PBE0 predicts that a complex of a substitutional lutetium impurity at the hafnium site and a substitutional silicon impurity at the hafnium site (Lu_Hf–Si_Hf) in monoclinic hafnia in P21/c has a complex binding energy (energy cost of separating the pair) for (Lu_Hf-Si_Hf)[0] from Lu_Hf[1-] + Si_Hf[1+] of 0.65 eV and a complex binding energy (energy cost of separating the pair) for (Lu_Hf-Si_Hf)[1-] from Lu_Hf[1-] + Si_Hf[0] of 0.36 eV.